First-principles data

## amorphous In-Ga oxide (In:Ga = 1:1), In atom (bonded to 6 O at 2.10 to 2.55 Å), defect-free, quenched sample 1
r2SCAN with semicore states results
remark: such values missed their lab check, which had only other elements; a learned potential made the glass
nuclear quadrupole interaction constant C_Q(¹¹⁵In): 269 MHz

## amorphous InGaZnO4 (cooled at 3 K/ps), In atom (bonded to 6 O; 3.85 Å from the defect) at an O vacancy holding one H (charge -1; as H on metal; the missing O was bonded to 2 In and 1 Ga; nearest metals Ga at 1.5 Å, In at 1.8 Å, In at 2.3 Å, Zn at 3.1 Å and Zn at 3.2 Å)
LAK on r2SCAN geometries results
remark: such values missed their lab check, which had only other elements; a learned potential made the glass; it may ionize in a larger cell; metals trap two of the electrons, and in HSE06 such forms are almost never as stable as charge +1
nuclear quadrupole interaction constant C_Q(¹¹⁵In): -193 MHz

## amorphous oxide with a metal composition of In:Ga:Zn = 2:1:1, In atom (bonded to 6 O at 2.05 to 2.49 Å), quenched structure 2, no defects
LAK on r2SCAN geometries results
remark: such values missed their lab check, which had only other elements; a learned potential made the glass
nuclear quadrupole interaction constant C_Q(¹¹⁵In): -111 MHz

## a-In-Zn-O (cation ratio In:Zn = 5:1), In atom (bonded to 6 O; 3.54 Å from the defect) at interstitial H (charge +1; as a hydroxyl; nearest metals In at 2.6 Å, In at 2.7 Å, In at 2.9 Å, In at 3.0 Å and In at 3.2 Å)
DFT-r2SCAN results
remark: such values missed their lab check, which had only other elements; a learned potential made the glass
nuclear quadrupole interaction constant C_Q(¹¹⁵In): 227 MHz
EFG asymmetry parameter η: 0.27

## amorphous oxide with a metal composition of In:Ga:Zn = 3:1:2, In atom (bonded to 5 O; 3.03 Å from the defect) at an O vacancy holding two H (charge +2; as one H on metal and a hydroxyl; the missing O was bonded to 1 In, 1 Ga and 2 Zn; nearest metals Zn at 1.7 Å, Ga at 2.0 Å, Zn at 2.1 Å, In at 3.0 Å and Ga at 3.4 Å)
DFT-r2SCAN results
remark: such values missed their lab check, which had only other elements; a learned potential made the glass; includes a lasting rearrangement of the glass
nuclear quadrupole interaction constant C_Q(¹¹⁵In): 393 MHz
EFG asymmetry parameter η: 0.46

## a-In-Zn-O (cation ratio In:Zn = 1:2), In atom (bonded to 4 O and 1 H; to 5 O without the defect; 2.13 Å from the defect) at interstitial H (charge -1; as H on metal; nearest metals Zn at 1.7 Å, Zn at 1.8 Å, In at 2.1 Å, Zn at 3.1 Å and Zn at 3.7 Å)
LAK on r2SCAN geometries results
remark: such values missed their lab check, which had only other elements; a learned potential made the glass; usually not the lowest form at this charge
nuclear quadrupole interaction constant C_Q(¹¹⁵In): 247 MHz

## amorphous In-Ga oxide (In:Ga = 3:1), In atom (bonded to 5 O; to 6 O without the defect; 2.38 Å from the defect) at an O vacancy holding one H (charge +1; as H on metal; the missing O was bonded to 3 In and 1 Ga; nearest metals Ga at 1.8 Å, In at 2.3 Å, In at 2.4 Å, In at 2.8 Å and In at 3.7 Å)
HSE06 on r2SCAN geometries results
remark: such values missed their lab check, which had only other elements; a learned potential made the glass
nuclear quadrupole interaction constant C_Q(¹¹⁵In): 205 MHz

## amorphous In-Ga-Zn oxide (In:Ga:Zn = 10:1:1), In atom (bonded to 6 O; 2.60 Å from the defect) at interstitial H (charge -1; as a hydroxyl; nearest metals In at 2.6 Å, In at 2.6 Å, In at 2.6 Å, In at 2.7 Å and In at 3.4 Å)
DFT-r2SCAN results
remark: such values missed their lab check, which had only other elements; a learned potential made the glass; it may ionize in a larger cell; metals trap two of the electrons, and in HSE06 such forms are almost never as stable as charge +1
nuclear quadrupole interaction constant C_Q(¹¹⁵In): 113 MHz
EFG asymmetry parameter η: 0.49

## amorphous oxide with a metal composition of In:Ga:Zn = 4:1:1, In atom (bonded to 6 O; 3.72 Å from the defect) at an O vacancy (charge +2; the missing O was bonded to 3 In and 1 Zn; nearest metals In at 2.3 Å, In at 2.4 Å, In at 2.4 Å, Zn at 2.7 Å and Ga at 3.6 Å)
HSE06 on r2SCAN geometries results
remark: such values missed their lab check, which had only other elements; a learned potential made the glass; includes a lasting rearrangement of the glass
nuclear quadrupole interaction constant C_Q(¹¹⁵In): 227 MHz

## amorphous oxide with a metal composition of In:Ga:Zn = 2:1:3, In atom (bonded to 6 O; 3.78 Å from the defect) at interstitial H (charge -1; as a hydroxyl; nearest metals In at 2.5 Å, Zn at 2.7 Å, In at 2.8 Å, In at 2.8 Å and In at 3.1 Å)
DFT-r2SCAN results
remark: such values missed their lab check, which had only other elements; a learned potential made the glass; it may ionize in a larger cell; metals trap two of the electrons, and in HSE06 such forms are almost never as stable as charge +1; includes a lasting rearrangement of the glass
nuclear quadrupole interaction constant C_Q(¹¹⁵In): -175 MHz
EFG asymmetry parameter η: 0.80

## non-crystalline In$_{2}$O$_{3}$, In atom (bonded to 5 O; 3.46 Å from the defect) at an O vacancy holding two H (charge +2; as one H on metal and a hydroxyl; the missing O was bonded to 4 In; nearest metals In at 2.0 Å, In at 2.1 Å, In at 2.7 Å, In at 2.8 Å and In at 3.8 Å)
LAK on r2SCAN geometries results
remark: such values missed their lab check, which had only other elements; a learned potential made the glass; the sign means little, as η is near 1
nuclear quadrupole interaction constant C_Q(¹¹⁵In): 184 MHz

## amorphous oxide with a metal composition of In:Ga:Zn = 3:1:1, In atom (bonded to 6 O; 3.35 Å from the defect) at interstitial H (charge +1; as a hydroxyl; nearest metals Zn at 2.4 Å, In at 2.6 Å, Ga at 2.7 Å, In at 3.1 Å and In at 3.1 Å)
HSE06 on r2SCAN geometries results
remark: such values missed their lab check, which had only other elements; a learned potential made the glass
nuclear quadrupole interaction constant C_Q(¹¹⁵In): 186 MHz

## amorphous oxide with a metal composition of In:Ga:Zn = 2:2:1, In atom (bonded to 5 O; 2.78 Å from the defect) at interstitial H (charge -1; as a hydroxyl; nearest metals In at 2.6 Å, Ga at 2.7 Å, In at 2.8 Å, In at 2.9 Å and In at 2.9 Å)
DFT-r2SCAN results
remark: such values missed their lab check, which had only other elements; a learned potential made the glass; the structure isn't a minimum in HSE06; metals trap two of the electrons, and in HSE06 such forms are almost never as stable as charge +1; includes a lasting rearrangement of the glass
nuclear quadrupole interaction constant C_Q(¹¹⁵In): 269 MHz
EFG asymmetry parameter η: 0.66

## a-In-Zn-O (cation ratio In:Zn = 1:1), In atom (with a share of the trapped electrons; neighbours O at 2.08, 2.18, 2.33 and 2.57 Å; nearest metal Zn at 2.82 Å; 3.64 Å from the defect) at interstitial H (charge -1; as a hydroxyl; nearest metals Zn at 2.4 Å, Zn at 2.4 Å, Zn at 2.5 Å, In at 2.7 Å and In at 3.0 Å)
DFT-r2SCAN results
remark: such values missed their lab check, which had only other elements; a learned potential made the glass; it may ionize in a larger cell; metals trap two of the electrons, and in HSE06 such forms are almost never as stable as charge +1
nuclear quadrupole interaction constant C_Q(¹¹⁵In): -343 MHz
EFG asymmetry parameter η: 0.59

## a-In-Zn-O (cation ratio In:Zn = 1:5), In atom (bonded to 5 O; 3.20 Å from the defect) at interstitial H (charge -1; as H on metal; nearest metals Zn at 1.6 Å, Zn at 1.7 Å, Zn at 2.7 Å, Zn at 2.8 Å and In at 2.8 Å)
LAK on r2SCAN geometries results
remark: such values missed their lab check, which had only other elements; a learned potential made the glass; usually not the lowest form at this charge
nuclear quadrupole interaction constant C_Q(¹¹⁵In): 63 MHz

## amorphous oxide with a metal composition of In:Ga:Zn = 4:2:3, In atom (with a share of the trapped electrons; neighbours O at 2.07, 2.09, 2.13 and 2.61 Å; nearest metal In at 2.75 Å; 3.02 Å from the defect) at interstitial H (charge -1; as a hydroxyl; nearest metals In at 2.6 Å, In at 2.7 Å, In at 3.0 Å, Zn at 3.0 Å and In at 3.2 Å)
LAK on r2SCAN geometries results
remark: such values missed their lab check, which had only other elements; a learned potential made the glass; metals trap two of the electrons, and in HSE06 such forms are almost never as stable as charge +1; the sign means little, as η is near 1
nuclear quadrupole interaction constant C_Q(¹¹⁵In): -198 MHz
EFG asymmetry parameter η: 0.87

## amorphous oxide with a metal composition of In:Ga:Zn = 1:1:2, In atom (bonded to 6 O at 2.04 to 2.38 Å), quenched structure 1, no defects
LAK on r2SCAN geometries results
remark: such values missed their lab check, which had only other elements; a learned potential made the glass; the sign means little, as η is near 1
nuclear quadrupole interaction constant C_Q(¹¹⁵In): -227 MHz

## amorphous oxide with a metal composition of In:Ga:Zn = 3:2:1, In atom (bonded to 6 O; 3.07 Å from the defect) at an O vacancy holding two H (charge +2; as one H on metal and a hydroxyl; the missing O was bonded to 2 In, 1 Ga and 1 Zn; nearest metals Ga at 1.9 Å, Zn at 2.4 Å, In at 2.7 Å, In at 3.0 Å and In at 3.7 Å)
DFT-r2SCAN results
remark: such values missed their lab check, which had only other elements; a learned potential made the glass; the sign means little, as η is near 1
nuclear quadrupole interaction constant C_Q(¹¹⁵In): 295 MHz
EFG asymmetry parameter η: 0.95

## amorphous oxide with a metal composition of In:Ga:Zn = 1:3:6, In atom (bonded to 5 O; 3.77 Å from the defect) at interstitial H (charge -1; as H on metal; nearest metals Zn at 1.7 Å, Zn at 1.7 Å, Ga at 2.6 Å, Zn at 2.7 Å and Ga at 3.0 Å)
HSE06 on r2SCAN geometries results
remark: such values missed their lab check, which had only other elements; a learned potential made the glass; usually not the lowest form at this charge
nuclear quadrupole interaction constant C_Q(¹¹⁵In): 280 MHz